| Formula | Symmetry | Theory | Formation energy [eV per atom] | experiment |
|---|---|---|---|---|
| CoOs2Au2Al4 | Cmcm | DFT (r2SCAN) | -0.4 | - |
| tetragonal FO2SnY | P4/nmm | DFT (r2SCAN) | -3.0 | - |
| rhombohedral Si3Y | R-3m | r2SCAN+rVV10 | -0.4 | - |
| orthorhombic Al2LaN3 | Cmc21 | r2SCANh | -1.6 | - |
| Cu4Hf7S16 | R-3m | r2SCAN+rVV10 | -1.5 | - |
| rhombohedral Al2MgSe4 | R-3m | r2SCANh | -1.2 | - |
| triclinic SiTe3Y | P-1 | DFT (r2SCAN) | -0.9 | - |
| cubic Lu3NRhZn2 | Fd-3m | DFT (PBEsol) | -0.9 | - |
| orthorhombic strontium indium sulfide (SrIn2S4) | Cccm | r2SCAN+rVV10 | -1.3 | - |
| InAlSe2 | I4/mcm | r2SCAN+rVV10 | -0.8 | - |
| tetragonal AlAuReSi | P4/nmm | DFT (r2SCAN) | -0.4 | - |
| rhombohedral AuFe6Mn2N9 | R-3m | DFT (r2SCAN) | -0.1 | - |
| tetragonal AlW4 | I4/m | DFT (r2SCAN) | 0.0 | - |
| monoclinic ordered AlAs0.25P0.75 | P2/m | DFT (r2SCAN) | -0.7 | - |
| BaB4O7 | Pmn21 | DFT (r2SCAN) | -2.8 | - |
| rock-salt strontium oxide | Fm-3m | r2SCANh | -3.0 | formation enthalpy = -592 kJ/mol, or -3.068 eV/atom (NaCl type, 298 K) |